Calculated properties

compound; case; theory; remark; transport cross-section σtr at E = 100 eV [Å²]; transport cross-section σtr at E = 300 eV [Å²]; transport cross-section σtr at E = 1000 eV [Å²]; transport cross-section σtr at E = 3000 eV [Å²]
Cu–Xe pair (neutral atoms, isolated); energy: CM frame, scattering: classical, potential: repulsive part, state: lowest found; scalar-relativistic LDA; not checked against measurements; 4.38; 2.81; 1.59; 0.837